Computed values

clean (111) surface of rhodium, Ru atom (in C5H5Ru; bonded to 5 C, and to 3 Rh of the surface) of the adsorbed product of the step RuCp2 → Ru(C5H5)* + C5H5*, coverage 1.01 per nm² / r2SCAN+rVV10 (remark: the product may have lower forms) / shortest bond length Ru-C: 2.23 Å / longest bond length Ru-C: 2.24 Å / shortest bond length Ru-Rh (to the surface): 2.44 Å / longest bond length Ru-Rh (to the surface): 2.46 Å / height above the adsorbate-free surface's top heavy atom: 1.8 Å
an O vacancy in amorphous In-Ga-Zn oxide (In:Ga:Zn = 1:3:2), 168-atom sample no. 1, Fermi level at the conduction band minimum, against ½O2 / HSE06 (relaxed in HSE06) (remark: a learned potential made the glass; not checked against measurements) / formation energy at the most stable site (charge 0): 2.85 eV
am-SiO2 with a surface OH concentration of 4.1 per nm², C atom (in a molecule with no bond to the surface; bonded to 2 C and Si) of intact adsorbed SiPh(OMe)3, coverage 0.69 per nm² / HSE06 ΔSCF on r2SCAN+rVV10 geometries (remark: its lab check passed, but had no case like this; one small patch, and a learned potential made the glass; the surface is metastable, as it has a lower form) / core-level C 1s binding energy (from the vacuum level of the adsorbate-free surface, calibrated to one measured line): 289.49 eV
amorphous HfO2 film surface with an areal OH density of 6.7/nm², reaction O-H* + Hf(MeCp)2Me2 → O-Hf(MeCp)Me2* + MeCpH (Hf(MeCp)2Me2 = dimethylbis(methylcyclopentadienyl)hafnium) at a full inhibitor layer of (dimethylamino)trimethylsilane (bound by SiMe3(NMe2) + H* → SiC3H9* + C2H7N; 2.5 per nm²), 1.19 nm² cell, gas at 10 Pa / transition-state theory on r2SCAN+rVV10 (remark: not checked against measurements; from a constrained structure, not a true saddle; one patch of a glass that a learned potential made; the final products' energy is unknown; with estimated vibrations) / log10 of the net rate per site in s⁻¹, ignoring competing reactions (150 °C): -39.5 / log10 of the net rate per site in s⁻¹, ignoring competing reactions (250 °C): -32.5 / log10 of the net rate per site in s⁻¹, ignoring competing reactions (350 °C): -27.7
clean Si(001)-2×1 with rebonded SB steps, reaction Ge2H6(g) → Ge2H5* + H* (dissociative adsorption) at two neighbouring rebonded atoms at a step's foot (bare Si and bare Si), 4.73 nm² cell / r2SCAN+rVV10 (remark: this method missed its lab check on barriers; other bonds change too; the steps were kept buckled, though a level form with spins is lower in some methods) / activation barrier (from the adsorbed state): 0.18 eV
oxygen atom transfer between MoO2I2 and CO to give MoOI2 and CO2 in the gas phase / transition-state theory with Eckart tunneling on ωB97M-V//ωB97X-D3(BJ) (remark: this method missed its lab check on rates; needs a change of spin, so may be far slower) / log10 of the rate constant in cm³ molecule⁻¹ s⁻¹ (100 °C, singlet path, high-pressure limit): -31.8 / log10 of the rate constant in cm³ molecule⁻¹ s⁻¹ (200 °C, singlet path, high-pressure limit): -27.9 / log10 of the rate constant in cm³ molecule⁻¹ s⁻¹ (300 °C, singlet path, high-pressure limit): -25.4 / log10 of the rate constant in cm³ molecule⁻¹ s⁻¹ (400 °C, singlet path, high-pressure limit): -23.6
gas-phase dissociative ionization e⁻ + InCl3(PMe3) → InCl3 + PMe3⁺ + 2 e⁻ / ωB97M-V//ωB97X-D3(BJ) (remark: not checked against measurements) / thermochemical threshold energy at 0 K: 9.27 eV
W(110) (bare) against a-Si3N4 terminated by NH2 at 4.3 per nm² and NH at 4.3 per nm², initial uptake of MoCl5 after the inhibitor 1,3-diisopropylimidazol-2-ylidene (100 Pa; a full layer wherever it stays), precursor at 10 Pa / transition-state theory on r2SCAN+rVV10 (no better than guessing on published processes) (remark: this method missed its lab check on sticking probabilities; first steps on ideal surfaces, not a film's selectivity; one patch of a glass that a learned potential made; the slab has a lower form; this approach missed its lab check on selectivity; uptake on Si3N4 may be too high; uptake on W(110) may be too high) / log10 of the uptake rate on W(110) over that on Si3N4 (250 °C): 0.0 / log10 of the uptake rate on W(110) over that on Si3N4 (400 °C): 0.1 / log10 of the uptake rate on W(110) over that on Si3N4 (550 °C): 0.5
atomic N adsorbed on Ru(0001) precovered with 1.3 PhEt per nm², 1.59 nm² cell, PhEt: ethylbenzene / RPBE//rev-vdW-DF2 (remark: the same calculation in rev-vdW-DF2 missed its lab check on clean surfaces) / formation energy (against NH3(g) and H2(g)): 0.05 eV
amorphous In-Ga-O with In:Ga = 1:1, O atom (bonded to 2 In and 1 Ga at 1.93 to 2.18 Å), defect-free, quenched sample 1 / DFT-r2SCAN (remark: such values missed their lab check; a learned potential made the glass) / quadrupole coupling C_Q of ¹⁷O: 4.31 MHz / field-gradient asymmetry η: 0.45
clean (110) surface of molybdenum, N atom (in H3N2; bonded to H and N, and to 2 Mo of the surface) of the adsorbed product of the step N2H4 → NHNH2* + H* (N2H4 dissociates at a bond to H), coverage 0.89 per nm² / r2SCAN ΔSCF on r2SCAN+rVV10 geometries (remark: the product may have lower forms) / core-level N 1s binding energy (from the Fermi level, calibrated to one measured line): 399.25 eV
dissociative attachment of a free electron to SiFCl2Br (gas phase, products SiCl2Br⁻ and F) / r2SCAN-D4//ωB97X-D3(BJ) (remark: not checked against measurements) / thermochemical threshold energy at 0 K: 3.59 eV
NiAl in Pm-3m, randomly placed Al atoms on Ni sites, 6.1 per 100 lattice sites, or 12% of the Ni sites / DFT-PBEsol / root-mean-square displacement of the atoms from their lattice sites: 0.13 Å / largest principal strain against the perfect crystal at equal volume (in any cell, uncertain by up to 2 points): 1.0 %
gaseous Mo(O)Me⁺, cation of: methyloxomolybdenum / ωB97M-V//ωB97X-D3(BJ) / ground-state spin multiplicity: 3
zinc-blende SiGe in F-43m, P on Ge's site next to a vacancy of Si, an ordered alloy, charge -2, spin 1/2, about Cs symmetry, nucleus: Ge with 3 Si at 2.42 to 2.47 Å, with the most spin, mean of 2 alike / r2SCAN on HSE06 geometries (remark: the isotropic part lacks core polarization) / isotropic ⁷³Ge hyperfine coupling a: -199 MHz / axial ⁷³Ge hyperfine coupling b (A∥ = a + 2b): -7.85 MHz
P21/c HfO2 co-doped with 12.5% V on the cation sublattice and 6.25% N on the anion sublattice, stress-free, one quasi-random Hf28V4O60N4 cell / r2SCAN+rVV10 / mean Bader charge of V: 2.19 e / mean Bader charge of Hf: 2.71 e / mean Bader charge of O: -1.33 e / mean Bader charge of N: -1.18 e
Mo5Si3 in I4/mcm, Mo vacancy, site of multiplicity 4 and symmetry -42m / RPBE + dilute-defect thermodynamics (remark: the same calculation in r2SCAN missed its lab check on diffusion in compounds) / effective (Arrhenius) formation energy at 300 °C (stoichiometric crystal): 1.00 eV / effective (Arrhenius) formation energy at 300 °C (0.2 at.% excess Mo): 1.38 eV / effective (Arrhenius) formation energy at 300 °C (0.2 at.% excess Si): 0.40 eV
hydroxylated w-ZnO(0001) with a bridging OH coverage of 5.6 nm⁻², surface Zn atom (bonded to 3 O, and to Cl of the adsorbate; 1.3 Å below the adsorbate-free surface's top heavy atom) beside reacted AlMe2Cl (split into C2H6Al (on O) and Cl (on Zn)), coverage 0.92 per nm² / PBEsol ΔSCF on r2SCAN+rVV10 geometries (remark: its lab check passed, but had no case like this; the slab has an unscreened polarization field; the slab's own field lowers the top's lines by roughly 0.2 eV against the substrate's; its calibration, in a metal, may not carry over; other products may be lower) / core-level Zn 2p3/2 binding energy (from the vacuum level of the adsorbate-free surface, calibrated to one measured line): 1024.46 eV
reaction Ni(tmeda)* + O* → Ni(CH3N(CH3)CH2CHN(CH3)CH3)* + OH* on Ni(111), tmeda: tetramethylethylenediamine / harmonic transition-state theory on RPBE//rev-vdW-DF2 (remark: a lower minimum lies just before the saddle) / log10 of the forward rate constant in s⁻¹ (200 °C, per site at unit coverages): -5.0 / log10 of the forward rate constant in s⁻¹ (300 °C, per site at unit coverages): -1.8 / log10 of the forward rate constant in s⁻¹ (400 °C, per site at unit coverages): 0.4
amorphous In-Ga-Zn oxide (In:Ga:Zn = 3:1:2), In atom (bonded to 5 O; 2.83 Å from the defect) at interstitial H (charge -1; as a hydroxyl; nearest metals In at 2.7 Å, In at 2.8 Å, In at 2.8 Å, Ga at 2.9 Å and Zn at 3.3 Å) / LAK on r2SCAN geometries (remark: such values missed their lab check, which had only other elements; a learned potential made the glass; it may ionize in a larger cell; metals trap two of the electrons, and in HSE06 such forms are almost never as stable as charge +1) / quadrupole coupling C_Q of ¹¹⁵In: -271 MHz
all-amorphous Al2O3-on-InGa3Zn2O8 stack, O atom (bonded to 1 H at 0.99 Å, 1 Ga at 1.96 Å, 1 Zn at 2.24 Å and 1 In at 2.47 Å; bonded to the added H; 4.0 Å into the amorphous InGa3Zn2O8 from the interface) at W on Ga's site with added H (charge +4; 2.8 Å into the amorphous InGa3Zn2O8 from the interface) in a stack / r2SCAN ΔSCF on HSE06 geometries (remark: atoms' shifts narrowly missed their lab check; one small model of the interface; includes a wider rearrangement of the stack; a lower structure may be missing) / core-level O 1s binding-energy shift (relative to the mean line inside the amorphous InGa3Zn2O8 without the defect): 1.78 eV
amorphous InGaZnO4 quenched at 270 K/ps, Zn atom (bonded to 3 O; to 4 O without the defect; 3.97 Å from the defect) at interstitial H (charge -1; as a hydroxyl; nearest metals Zn at 2.5 Å, Ga at 2.8 Å, In at 2.9 Å, Zn at 3.0 Å and Ga at 3.1 Å) / DFT-r2SCAN (remark: such values missed their lab check; a learned potential made the glass; metals trap two of the electrons, and in HSE06 such forms are almost never as stable as charge +1; includes a lasting rearrangement of the glass) / quadrupole coupling C_Q of ⁶⁷Zn: 41.6 MHz / field-gradient asymmetry η: 0.47
wurtzite Al0.67Sc0.33N doped with 16.7% Y on the cation sites, stress-free, one quasi-random Al24Sc16Y8N48 cell / DFT-PBEsol (remark: not checked against measurements) / lattice constant a: 3.413 Å / lattice constant c: 4.954 Å
amorphous In-Zn-O with In:Zn = 5:1, In atom (bonded to 6 O; to 5 O without the defect; 3.02 Å from the defect) at an O vacancy (charge +2; the missing O was bonded to 2 In and 1 Zn; nearest metals In at 1.9 Å, Zn at 2.0 Å, In at 2.2 Å, In at 3.0 Å and In at 3.2 Å) / HSE06 on r2SCAN geometries (remark: such values missed their lab check, which had only other elements; a learned potential made the glass; the structure isn't a minimum in HSE06; the sign means little, as η is near 1) / quadrupole coupling C_Q of ¹¹⁵In: -225 MHz